DFT results

Q: What does LAK on r2SCAN geometries give for a Zn atom (bonded to 5 O; to 4 O without the defect; 3.55 Å from the defect) at an O vacancy (charge +2; the missing O was bonded to 1 Ga and 3 Zn; nearest metals Zn at 2.2 Å, Zn at 2.4 Å, Ga at 2.4 Å, Zn at 2.6 Å and Ga at 3.1 Å) in amorphous In-Ga-Zn oxide (In:Ga:Zn = 1:1:4) (remark: such values missed their lab check; a learned potential made the glass)?
A: The zinc-67 quadrupolar coupling C_Q is -38.4 MHz.

Q: What does scalar-relativistic r2SCAN give for the Mg + La system (two neutral atoms in free space) (head-on impact, CM-frame energies, lowest electronic state obtained) (remark: not checked against measurements; r2SCAN's free La atom has a configuration that isn't the lowest in CCSD(T))?
A: The distance of closest approach at 1 eV is 2.359 Å, the distance of closest approach at 3 eV is 2.105 Å, the distance of closest approach at 10 eV is 1.744 Å, the distance of closest approach at 30 eV is 1.423 Å and the distance of closest approach at 100 eV is 1.053 Å.

Q: What does ωB97M-V/SMD//B3LYP-D4 give for OH⁻ attack on a TaO(OH)2-OTaO(OH)2 cluster representing Ta2O5 with Ta–O bond rupture in aqueous medium (microsolvated by 3 additional H2O, c(etchant) = 1 mol/L, bond hydrolysis) (remark: this method missed its lab check; includes the metal's uptake of water; the metal may hold too few waters; forms with a further bridge, which can be much lower, were left out)?
A: The electronic energy of the pre-reaction complex with respect to the separated reactants is -202.5 kJ mol⁻¹, the electronic energy change from isolated reactants to the transition state for tantalum–oxygen bond cleavage is -131.0 kJ mol⁻¹ and the electronic energy of the post-reaction complex with respect to the separated reactants is -157.6 kJ mol⁻¹.

Q: What does transition-state theory on ωB97M-V//r2SCAN+rVV10 give for the reaction [C5H7O2]* + TiCl4 → Cl* + [C5H7O2]TiCl3 at a full inhibitor layer of acetylacetone (enol) (bound by Hacac + NH2* → C5H7O2* + NH3; 3.4 per nm²), less one molecule per cell, on a-Si3N4 with an areal density of 4.3 per nm² for NH2 and 4.3 per nm² for NH (1.16 nm² periodic slab, gas held at 10 Pa) (remark: not checked against measurements; its edge-sharing tetrahedra may be unusually reactive; one patch of a glass that a learned potential made; the slab has a lower form; with estimated vibrations)?
A: The log₁₀ of the net reaction rate per surface site (s⁻¹) at 150 °C, side reactions ignored is -20.3, the log₁₀ of the net reaction rate per surface site (s⁻¹) at 250 °C, side reactions ignored is -16.7 and the log₁₀ of the net reaction rate per surface site (s⁻¹) at 350 °C, side reactions ignored is -14.2.

Q: What does PBE0-D3(BJ)/SMD//B3LYP-D4 give for HF2⁻ attack on a GaF2(H2O)-OGa(OH)2(H2O) cluster representing Ga2O3 with Ga–O bond rupture in aqueous medium (with 3 extra explicit water molecules and 1 M etchant, route where the new group first attaches to the metal) (remark: this method missed its lab check; includes the metal's uptake of water; the metal may hold too few waters; forms with a further bridge, which can be much lower, were left out)?
A: The relative free energy of the product complex (PC) at 25 °C, with the sum of the isolated reactants set to zero is -29.6 kJ mol⁻¹.

Q: What does r2SCAN+rVV10 give for a single W adatom on one pseudomorphic layer of Ti grown on Ta(110) (remark: this method missed its lab check on metal adatoms; the program warned about an electronic state; the added element's arrangement is assumed)?
A: The adatom binding energy relative to the free atom (negative = bound) is -5.411 eV.

Task: estimate the transition-state theory on optB88-vdW//r2SCAN+rVV10 result for the reaction [C6H17N2Si]* + Mo(MeCp)(CO)2(NO) → [C6H17N2Si]Mo(MeCp)(CO)(NO)* + CO (Mo(MeCp)(CO)2(NO) = dicarbonyl(methylcyclopentadienyl)(nitrosyl)molybdenum) at a full inhibitor layer of bis(dimethylamino)dimethylsilane (bound by SiMe2(NMe2)2 → SiC6H17N2* + ½ H2; 2.0 per nm²) on Mo (110), bare (1.54 nm² periodic slab, gas held at 10 Pa) (remark: not checked against measurements; an unconfirmed saddle; the separated products may be too high; with estimated vibrations).
Answer: log₁₀ of the net reaction rate per surface site (s⁻¹) at 150 °C, side reactions ignored -21.6, log₁₀ of the net reaction rate per surface site (s⁻¹) at 250 °C, side reactions ignored -18.4 and log₁₀ of the net reaction rate per surface site (s⁻¹) at 350 °C, side reactions ignored -16.2

Task: estimate the ωB97M-V//ωB97X-D3(BJ) result for the gas-phase dissociation MoH2F4 → MoH2F3 + F (remark: not checked against measurements).
Answer: BDE(0 K) 3.56 eV

Q: What does rev-vdW-DF2 on r2SCAN+rVV10 geometries give for one He atom in amorphous HfSiO4 network (bottleneck of one cell, ring = 2 Hf + 3 Si + 5 O, d(bottleneck center–nearest atom) = 2.28 Å in the unperturbed host, guest–host d_min = 2.39 Å for He···O) (remark: not checked against measurements; a learned potential made the glass)?
A: The energy barrier for permeation from the gas phase to the highest saddle point on the most favourable path through the glass is 0.30 eV and the diffusion activation energy E_D (maximum along the most favourable pathway through the glass, measured from the most stable site) is 0.36 eV.

Task: estimate the scalar-relativistic r2SCAN result for the Mn + Bi system (two neutral atoms in free space) (in the lowest electronic state located).
Answer: relative energy E_rel of the second-lowest vs. the lowest electronic configuration found at 0.35 Å 0.32 eV, relative energy E_rel of the second-lowest vs. the lowest electronic configuration found at 0.4 Å 0.26 eV, relative energy E_rel of the second-lowest vs. the lowest electronic configuration found at 0.7 Å 0.36 eV, relative energy E_rel of the second-lowest vs. the lowest electronic configuration found at 0.8 Å 0.25 eV, relative energy E_rel of the second-lowest vs. the lowest electronic configuration found at 1 Å 0.75 eV and relative energy E_rel of the second-lowest vs. the lowest electronic configuration found at 1.1 Å 0.24 eV

Task: estimate the harmonic transition-state theory on r2SCAN+rVV10//rev-vdW-DF2 result for the reaction CCHOH* + O* → CCHO* + OH* on Ru(0001) (remark: the same calculation in rev-vdW-DF2 missed its lab check on barriers).
Answer: log10(k_f/s⁻¹) at 200 °C, per site at unit coverages 7.5, log10(k_f/s⁻¹) at 300 °C, per site at unit coverages 8.6 and log10(k_f/s⁻¹) at 400 °C, per site at unit coverages 9.4

Task: estimate the DFT-PBEsol result for Rh3Te2 in Cmcm (structure optimized with r2SCAN, axes chosen so that b > c > a).
Answer: ρ₀λ product along a (constant mean free path approximation) 10.2 ×10⁻¹⁶ Ω m², ρ₀λ product along b (constant mean free path approximation) 24.0 ×10⁻¹⁶ Ω m², product of bulk resistivity and electron mean free path for current along c, with constant mean free path 24.7 ×10⁻¹⁶ Ω m² and constant-mean-free-path ρλ (harmonic mean over the three principal axes) 16.6 ×10⁻¹⁶ Ω m²

Task: estimate the RPBE//r2SCAN+rVV10 result for the (010) face of orthorhombic NiSi (Pnma, b shortest), initially bare, with hydrogen adsorbed at an areal density of 10.6 atoms nm⁻² (1.13 nm² surface cell) (remark: a rebuilt layer, which a real surface needn't reach; the starting surface has a lower form).
Answer: vacuum level relative to the Fermi level 4.63 eV and work function change relative to the unmodified surface 0.09 eV

Q: What does B2GP-PLYP-D3(BJ)//ωB97X-D3(BJ) give for the gas-phase dissociative ionization e⁻ + FeOCl2 → FeOCl⁺ + Cl + 2 e⁻ (remark: not checked against measurements; spin-contaminated)?
A: The E_th (thermochemical, 0 K) is 12.56 eV.

Task: estimate the DFT-PBEsol result for randomly placed W atoms on Hf sites in HfN in Fm-3m (2.9 per 100 lattice sites, or 6% of the Hf sites).
Answer: atomic RMSD from ideal lattice sites 0.03 Å and largest principal strain against the perfect crystal at equal volume (in any cell, uncertain by up to 2 points) 0.2 %

Q: What does PBEsol (partly with r2SCAN force constants) + T-matrix and Boltzmann transport give for a substitutional tellurium dopant (TeSi) in Si ([defect] = 1×10²⁰ cm⁻³, q = +2, ignoring scattering from mobile carriers) (remark: the same calculation in r2SCAN missed its lab check on dopants that give free carriers)?
A: The κ_ph at 300 K for a 20 nm phonon-boundary scattering length is 11.8 W/(m·K), the κ_ph at 300 K for a 100 nm phonon-boundary scattering length is 21.3 W/(m·K) and the κ_ph at 300 K for a 1000 nm phonon-boundary scattering length is 31.5 W/(m·K).

Task: estimate the transition-state theory on HSE06-D3(BJ)//r2SCAN+rVV10 result for the reaction GeH4 → GeH3* + H* on Ge(100)-(2×1), with one H on each dimer atom (1.28 nm² cell, gas at 10 Pa) (remark: r2SCAN+rVV10 missed its lab check on sticking probabilities; with estimated vibrations).
Answer: log10 of the rate constant from the adsorbed state in s⁻¹ at 250 °C -6.0

Q: What does HSE06//r2SCAN+rVV10 give for the removal of one surface atom as NH3(g) on HBr-covered AlN(10-10) (4.3 HBr/nm², initially bare) (0.93 nm² surface cell) (remark: not checked against measurements; an upper bound)?
A: The E_removal (easiest site found, any ligands from the surface) is 5.81 eV.

Task: estimate the optB88-vdW//rev-vdW-DF2 result for the decomposition of (CH3)3CN* to CH3C(CH3)N* + CH3* on the Si-terminated (10-11) facet of hexagonal-phase MoSi2 (remark: not checked against measurements).
Answer: reaction energy with each species adsorbed separately -0.20 eV

Q: What does ωB97M(2)//PBE0-D3(BJ) give for gaseous Co(EtCp)2 (remark: a ground state's spin is unsure)?
A: The energy of the quartet relative to the doublet is 144.6 kJ/mol.

Q: What does B3LYP-D4/C-PCM with no outer waters give for [In(N2H5)(OH)(H2O)4]3+ in water (octahedral, singlet, ligand bound by 1 amine N, protonated at amine N; ligand, in any protonation state: hydrazine)?
A: The In–N coordination bond length for the ligand's amine group is 2.369 Å, the indium–hydroxide bond length is 2.075 Å, the shortest In–OH2 bond length is 2.213 Å and the longest In–OH2 bond length is 2.234 Å.

Q: What does rev-vdW-DF2 give for an ordered monolayer of the carboxylic acid C13H23F3O2 (R-COOH → RCOO* + H*, R = 12,12,12-trifluorododecyl, H* on a surface anion) on pristine (0001) face of the α polymorph of Al2O3 (3-molecule cell, 3.83 molecules/nm²) (remark: this kind of calculation missed its lab check; includes a rearrangement of the surface; a surface atom has sunk, which raises the work function, and another form may be as low)?
A: The monolayer height, measured from the uncoated surface's highest atom to the molecules' highest atom with H omitted is 14.9 Å.

Q: What does PBEsol on HSE06 geometries give for a hydrogen–vacancy defect pair (H_{i}–v_{Mg}) in MgO (charge +1, spin 1, about Cs symmetry, nucleus: H with 1 O at 0.98 Å, part of the defect, 3.14 Å from the atom with the most spin) (remark: HSE06, which gave the structure, may spread the hole too far)?
A: The isotropic hyperfine constant a of the ¹H nucleus is -0.09 MHz, the ¹H dipolar hyperfine coupling T (A∥ = a_iso + 2T) is 1.09 MHz and the net unpaired spin inside the atomic Voronoi polyhedron is -0.001 electrons.

Q: What does DFT-r2SCAN give for hydrogen interstitial defect in a-In-Ga-O, In/Ga = 3/1 (realization no. 7 of the 180-atom cell, electron chemical potential at the CBM, atomic reference ½H2) (remark: a learned potential made the glass; the activation energy is too high, to judge by measurements)?
A: The sum of the lowest formation energy and the long-range migration barrier, charge +1 is -0.12 eV.